Simulation summary

chlorine-passivated silicon (001) 2×1 surface having SB steps with rebonded edge atoms, reaction PH3(g) + Cl* → PH2* + HCl(g) (exchange with a surface group; the two bonds swap partners) at a surface Si atom that is rebonded to a step, in-plane supercell area 4.73 nm²
functional: r2SCAN+rVV10
remark: the saddle covers only a later part of the step
zero-point correction to Ea from the adsorbed state: -0.09 eV
zero-point energy correction to the transition-state energy relative to the separated reactants: -0.03 eV